Simulation summary

compound & system & method & Bader charge of the reacting Mg atom at the transition state [e] & Bader charge of the reacting O atom at the transition state [e] & Bader charge of the reacting Al atom at the transition state [e] & Bader charge of the reacting C atom at the transition state [e] \\
\hline
bare MgO(100) & reaction AlMe3 → AlMe2* + Me* (dissociative adsorption), 1.41 nm² cell & r2SCAN+rVV10 & 1.73 & -1.77 & 2.42 & -0.57 \\